{"formula": "wurtzite ZnO", "sg": "P6₃mc, #186", "case": "N(O)–Cu(Zn) complex, charge 0, spin 1, about C1 symmetry", "xc": "r2SCAN on HSE06 geometries", "net spin on all the Cu atoms [electrons]": 0.75, "net spin on all the N atoms [electrons]": 0.67, "net spin on all the O atoms [electrons]": 0.44, "net spin on all the Zn atoms [electrons]": 0.14}
{"formula": "gas-phase dissociative electron attachment e⁻ + InMe2(OH) → InMe2 + OH⁻", "xc": "ωB97M-V//ωB97X-D3(BJ)", "remark": "not checked against measurements", "thermochemical threshold energy at 0 K [eV]": 2.29}
{"formula": "xenon–thallium neutral-atom pair in isolation", "case": "lowest electronic state found, head-on collision, by centre-of-mass energy", "xc": "scalar-relativistic CCSD(T)", "remark": "not checked against measurements", "distance of closest approach (at 300 eV) [Å]": 1.058, "distance of closest approach (at 3000 eV) [Å]": 0.579}
{"formula": "amorphous phase of In-Ga-Zn-O with 4:2:3 cation stoichiometry", "case": "O atom (bonded to 3 In and 1 Zn at 2.02 to 2.33 Å), defect-free, quenched sample 1", "xc": "DFT (r2SCAN)", "remark": "such values missed their lab check; a learned potential made the glass", "quadrupole coupling C_Q of ¹⁷O [MHz]": -1.79, "field-gradient asymmetry η": 0.80}
{"formula": "CsCl-type ScIr", "case": "r2SCAN structure", "xc": "LAK + Boltzmann transport with a constant mean free path", "remark": "the same calculation in r2SCAN missed its lab check", "ordinary weak-field Hall coefficient at 295 K (negative if electron-like) [×10⁻¹⁰ m³/C]": -1.08}
{"formula": "gaseous PtHMe3⁻", "case": "doublet, anion of: hydridotrimethylplatinum", "xc": "ωB97X-D3(BJ)", "largest C-Pt-H angle [degrees]": 140}
{"formula": "reaction Ni(EtCp)2* → Ni(cyclo[C(CHCH3)CHCHCHCH])(EtCp)* + H* on Ni/Si-terminated NiSi(111)", "xc": "rev-vdW-DF2", "C-H distance in the transition state (breaking bond) [Å]": 1.68, "magnitude of the transition state's imaginary frequency (rigid slab) [cm-1]": 551, "net Bader charge on the adsorbate in the transition state [e]": -0.77, "zero-point correction to the forward barrier [eV]": -0.17}
{"formula": "complex formation step NH₃ + [Cr(NH₃)₃(H₂O)₃]³⁺ ⇌ [Cr(NH₃)₄(H₂O)₂]³⁺ + H₂O in aqueous medium", "xc": "ωB97M-V/SMD//B3LYP-D4 with no outer waters", "remark": "this method missed its lab check; the method's mean absolute error on like measurements is 8.1 log units", "log10 of the binding constant at 25 °C": 6.3, "standard Gibbs energy of reaction at 25 °C [kJ/mol]": -36.0}
{"formula": "amorphous phase of In-Ga-Zn-O with 1:3:2 cation stoichiometry", "case": "O atom (bonded to 2 In and 1 Ga; 2.72 Å from the defect) at interstitial H (charge +1; as a hydroxyl; nearest metals Ga at 2.5 Å, In at 2.6 Å, Zn at 2.7 Å, Ga at 2.9 Å and Ga at 3.3 Å)", "xc": "LAK on r2SCAN geometries", "remark": "such values missed their lab check; a learned potential made the glass", "quadrupole coupling C_Q of ¹⁷O [MHz]": 5.06}
{"formula": "pristine Ru(0001) slab", "case": "band of the umbrella of CH3 bonded to O (one mode per cell) at the reacting site before the step OMe* + H* → MeOH (earlier: MeOH dissociates at a bond to H), 1.0 nm² cell", "xc": "DFT (PBEsol)", "remark": "such values missed their lab check in r2SCAN+rVV10", "harmonic wavenumber [cm-1]": 1376}
{"formula": "hydrogen atom bound to the bare palladium(111) surface", "case": "coverage 0.95 per nm²", "xc": "r2SCAN+rVV10", "deformation energy of the surface [eV]": 0.02, "interaction energy of the deformed adsorbate and surface [eV]": -3.05, "nonlocal dispersion term of the adsorption energy [eV]": -0.04, "zero-point energy change on adsorption [eV]": 0.17, "highest harmonic wavenumber of the adsorbate [cm-1]": 978}
{"formula": "gaseous Ir(C5Me5)(C2H4)", "case": "name: (ethylene)(pentamethylcyclopentadienyl)iridium", "xc": "ωB97M-V//ωB97X-D3(BJ)", "remark": "not checked against measurements", "vertical ionization energy [eV]": 6.59, "adiabatic ionization energy [eV]": 6.15, "vertical electron affinity [eV]": 0.29, "adiabatic electron affinity [eV]": 0.65, "anion vertical detachment energy [eV]": 0.81}
{"formula": "bixbyite-structure In₂O₃(111) fluorinated to 3.4 F per nm²", "case": "ligand transfer F* + SiCl2(CH3)2 → Cl* + SiFCl(CH3)2, which hands Cl to a top In atom (originally bonded to 3 O and 3 F), 1.78 nm² cell", "xc": "rev-vdW-DF2//r2SCAN+rVV10", "remark": "not checked against measurements", "adsorption energy before reaction (negative if bound) [eV]": -0.36, "reaction energy (from the separated reactants to the separated products) [eV]": -0.79, "reaction energy (from the separated reactants to the adsorbed products, before desorption) [eV]": -1.12, "desorption energy of the gaseous product [eV]": 0.33}
{"formula": "anatase TiO2 with 2 Al for Ti and 1 O vacancy in 16 formula units", "case": "one quasi-random cell, stress-free, space group P1", "xc": "DFT (PBEsol)", "remark": "not checked against measurements", "lowest zone-center optical phonon (47-atom cell, no LO-TO splitting) [cm-1]": 66, "highest zone-center optical phonon (47-atom cell, no LO-TO splitting) [cm-1]": 908}
{"formula": "β-Si₃N₄(0001) terminated with 6.0 NH₂ and 6.0 NH groups per nm²", "case": "reaction Hf-N-H* + BCl3 → Hf-N-BCl2* + HCl (next cycle's ligand exchange; following N-H* + HfCl4 → N-HfCl3* + HCl and then N-HfCl3* + NH3 → N-HfCl2(NH2)* + HCl and then N-HfCl2(NH2)* + NH3 → N-HfCl(NH2)2* + HCl and then N-HfCl(NH2)2* + NH3 → N-Hf(NH2)3* + HCl; the grafted Hf is bonded to one N and two NH2 of the surface), 1.50 nm² cell", "xc": "transition-state theory on ωB97M-V//r2SCAN+rVV10", "remark": "r2SCAN+rVV10 missed its lab check on barriers; the products lie above the transition state", "log10 of the rate constant of crossing the barrier in s⁻¹ (from an intermediate, 100 °C)": 4.7, "log10 of the rate constant of crossing the barrier in s⁻¹ (from an intermediate, 200 °C)": 6.7, "log10 of the rate constant of crossing the barrier in s⁻¹ (from an intermediate, 300 °C)": 8.0, "log10 of the rate constant of crossing the barrier in s⁻¹ (from an intermediate, 400 °C)": 8.9}
{"formula": "gas-phase reaction GeMe3(NMe2) → GeMe2(NMe2) + Me", "xc": "a collision-limit estimate on CCSD(T)//PBE0-D3(BJ)", "remark": "not checked against measurements", "log10 of an upper bound on the high-pressure rate constant in s⁻¹ (200 °C)": -17.4, "log10 of an upper bound on the high-pressure rate constant in s⁻¹ (300 °C)": -11.2, "log10 of an upper bound on the high-pressure rate constant in s⁻¹ (400 °C)": -6.8}
{"formula": "rutile SnO2", "sg": "P42/mnm", "case": "F on O's site next to Zn on Sn's site, charge -1, atom: Zn with 5 O at 1.99 to 2.11 Å and 1 F at 2.37 Å, part of the defect", "xc": "DFT (r2SCAN)", "Bader charge of Zn (ground state) [e]": 1.42}
{"formula": "an isolated pair of neutral C and Ar atoms", "case": "lowest electronic state found, head-on collision, by centre-of-mass energy", "xc": "scalar-relativistic LDA", "remark": "not checked against measurements", "distance of closest approach (at 1000 eV) [Å]": 0.3125, "distance of closest approach (at 3000 eV) [Å]": 0.1835}
{"formula": "an isolated pair of neutral Se and Sb atoms", "case": "lowest electronic state found, relative to the separate atoms", "xc": "scalar-relativistic MP2", "remark": "not checked against measurements", "interaction energy (1.3 Å apart) [eV]": 55.09, "interaction energy (1.4 Å apart) [eV]": 35.83, "interaction energy (1.5 Å apart) [eV]": 22.63, "interaction energy (1.6 Å apart) [eV]": 13.55, "interaction energy (1.8 Å apart) [eV]": 3.188, "interaction energy (2 Å apart) [eV]": -1.239}
{"formula": "Mo", "sg": "Im3̄m, #229", "case": "H bound to a monovacancy, H next to 5 Mo", "xc": "DFT (r2SCAN)", "vibrational energy ħω of H in the fixed host (lowest of three modes) [meV]": 37, "vibrational energy ħω of H in the fixed host (middle of three modes) [meV]": 37, "vibrational energy ħω of H in the fixed host (highest of three modes) [meV]": 170}
{"formula": "the gas-phase reaction GaH3(PH3) → GaH3 + PH3", "xc": "ωB97M-V//PBE0-D3(BJ)", "remark": "this method missed its lab check", "bond dissociation enthalpy at 298 K [kJ/mol]": 44.3, "Gibbs energy of reaction at 298 K and 1 bar [kJ/mol]": 8, "Gibbs energy of reaction at 500 K and 1 bar [kJ/mol]": -16, "Gibbs energy of reaction at 700 K and 1 bar [kJ/mol]": -40}
{"formula": "clean, distorted cubic TaN(100) surface", "case": "C atom (bonded to 3 H and N; one of 4 alike) of intact adsorbed SiMe2(NMe2)2, coverage 0.65 per nm²", "xc": "PBEsol ΔSCF on r2SCAN+rVV10 geometries", "remark": "not checked against measurements; the thin slab distorts; the surface is metastable, as it has a lower form; partly dissociated, with a bond stretched by over 18%; the slab is probably too thin, so it may be 0.4 eV off; the hole is probably overscreened in this small cell", "core-level C 1s binding-energy shift (relative to C bonded to 3 H and N in gaseous SiMe2(NMe2)2, after adding the adsorbate-free surface's work function) [eV]": -1.46}
{"formula": "tetragonal perovskite PbTiO₃", "case": "Cu(Ti) defect", "xc": "r2SCAN with HSE06 band edges", "remark": "less sure for a partly filled d or f shell; the host's gap is unsure; this method missed its lab check", "transition level above valence band (-1/-2) [eV]": 0.69, "transition level below conduction band (-1/-2) [eV]": 2.37, "transition level above valence band (-2/-3) [eV]": 2.08, "transition level below conduction band (-2/-3) [eV]": 0.97}
{"formula": "gas-phase reaction CdMe2 + NH3 → CdMe(NH2) + CH4", "xc": "r2SCAN-D4//PBE0-D3(BJ)", "remark": "not checked against measurements", "reaction enthalpy at 298 K [kJ/mol]": -23.5}
{"formula": "H₃PO₄-mediated Nb–O bond scission in the Nb₂O₅ model cluster NbO(OH)₂-ONbO(OH)₂ in water", "case": "3 further explicit waters, etchant at 1 mol/L, a path on which the metal first binds the new group", "xc": "PBE0-D3(BJ)/SMD//B3LYP-D4", "remark": "this method missed its lab check; rough, as its top isn't a saddle; the metal has fewer neighbors than in many solids, so may react far more easily than its film; the metal may hold too few waters; ωB97M-V's barriers on metals are below measured ones; forms with a further bridge, which can be much lower, were left out", "Gibbs energy barrier at 25 °C (largest rise from the reactants or any minimum reached first) [kJ/mol]": 38.9, "log10 of the Eyring rate per bond in s⁻¹ (25 °C, 1 mol/L of etchant)": 6.0}
{"formula": "amorphous In-Ga-Zn oxide (In:Ga:Zn = 3:1:2)", "case": "Ga atom (bonded to 4 O at 1.84 to 1.89 Å), defect-free, quenched sample 2", "xc": "HSE06 on r2SCAN geometries", "remark": "such values missed their lab check; a learned potential made the glass", "quadrupole coupling C_Q of ⁷¹Ga [MHz]": 28.4}
{"formula": "V grown pseudomorphically on the clean TiN(100) surface", "xc": "rev-vdW-DF2", "remark": "the same calculation in r2SCAN+rVV10 missed its lab check on wetting; the program warned about an electronic state", "binding energy per atom of the first monolayer against free atoms (positive if bound) [eV]": 4.45}
{"formula": "gaseous CFClBr", "case": "name: bromochlorofluoromethyl radical", "xc": "binary-encounter-Bethe (BEB) theory on Hartree-Fock orbitals with an ωB97M-V threshold", "remark": "not checked against measurements", "peak total electron-impact ionization cross section [Å²]": 9.04, "electron energy at the peak of the ionization cross section [eV]": 78}
{"formula": "amorphous Si₂N₂O with 1.7 × 10¹⁴ NH₂/cm², 3.4 × 10¹⁴ OH/cm² and 3.4 × 10¹⁴ NH/cm²", "case": "etch step (*NH)2(*O)Si(OH) + HCl(g) → (*NH)(*O)SiCl(OH) + *NH2 (HCl breaking the Si-N back bond), at the Si that starts bonded to O at 1.62, O at 1.66, N at 1.70 and N at 1.73 Å, whose 1.73 Å bond breaks, 1.18 nm² cell", "xc": "RPBE//r2SCAN+rVV10", "remark": "r2SCAN+rVV10 missed its lab check on barriers; a higher saddle may lie on the way; a proton is already shared or passed in the adsorbed state; its edge-sharing tetrahedra may be unusually reactive; one patch of a glass that a learned potential made; one site of one small amorphous model; the saddle covers only a later part of the step; the surface is metastable, as it has a lower form", "activation barrier (from the adsorbed state) [eV]": 0.83}
{"formula": "gas-phase dissociation WOCl4(NHMe2)⁺ (in loosely held pieces) → WOCl3(NHMe2) + Cl⁺", "xc": "ωB97M-V//ωB97X-D3(BJ)", "remark": "not checked against measurements", "dissociation energy at 0 K [eV]": 6.37}
{"formula": "vapor-phase oxidative addition (OA) step Ni(PF₃)₃ + HI → NiHI(PF₃)₃", "xc": "ωB97M-V//ωB97X-D3(BJ)", "remark": "this method missed its lab check on activation energies", "transition-state enthalpy at 298 K (relative to the separated reactants, singlet path, step 2 of 2) [kJ/mol]": -54.8}
{"formula": "the gas-phase reaction SiH3OC(CF3)(CHC(CF3)(O)) → SiH3OC(CF3)(CHCO) + CF3", "xc": "a collision-limit estimate on CCSD(T)//PBE0-D3(BJ) with Lindemann falloff", "remark": "not checked against measurements", "log10 of an upper bound on the rate constant in s⁻¹ (300 °C, in 100 Pa of N2)": -11.2}